Simulation summary

When Ti2TaAlC2 (space group P3m1) is calculated with rMS-RPBEl (remark: doubtful: it includes the strain energy of another functional's geometry), the E_f is -0.78 eV atom⁻¹.
When ZrVBr6 (space group P-31m) is calculated with LDA (remark: doubtful: it includes the strain energy of another functional's geometry), the E_f is -1.48 eV atom⁻¹.
We ran PBEsol on Na4OBrI (space group I4mm) and found that its E_f is -1.43 eV atom⁻¹.
We ran SevenNet-0 (machine-learned potential) on YAl2ScO6 (space group P1) and found that its E_f is -3.15 eV atom⁻¹.
When Ag7Cu (space group Fmmm) is calculated with PET-OMAD-S (machine-learned potential), the E_f is 0.04 eV atom⁻¹.
We ran r2SCAN on Zr2AuAs4 (space group P-4m2) and found that its E_f is -0.78 eV atom⁻¹.
We ran r2SCAN on PtAl4Si (space group R-3m) and found that its E_f is -0.49 eV atom⁻¹.
When Nb6PtSn (space group Pm-3) is calculated with r2SCAN+SOC, the E_f is -0.31 eV atom⁻¹.